When 2H-MoSe2 (P63/mmc) with V on 4.17% of the Mo sites (6.7×10²⁰ cm⁻³) (bulk layered crystal, periodic array of neutral dopants, at the undoped r2SCAN+rVV10 lattice) is calculated with r2SCAN on r2SCAN+rVV10 geometries (remark: not checked against measurements), the spin-orbit-induced change in the band-filling energy E_v − E_F of the undoped host at equivalent rigid-band hole doping is 0.000 eV.

We ran r²SCAN on Si3Ge (space group P-4m2) in which Ga replaces 0.521% of the Si atoms (1.9×10²⁰ cm⁻³) (ordered alloy, periodic neutral dopants, site beside 2 Si and 2 Ge, undoped r2SCAN lattice, site symmetry mm2) (remark: not checked against measurements; another form is close in energy, and other methods may prefer it) and found that its spin-orbit-induced change in the band-filling energy E_v − E_F of the undoped host at equivalent rigid-band hole doping is 0.035 eV.